Calculated properties

Tb3GaO6 in Cmc2_1, #36
functional: r²SCAN
largest linear electro-optic coefficient: 1.93 pm/V
max. electro-optic FOM (n³r): 15.4 pm/V
maximum electro-optic figure of merit n³r/ε (ε along the field): 1.16 pm/V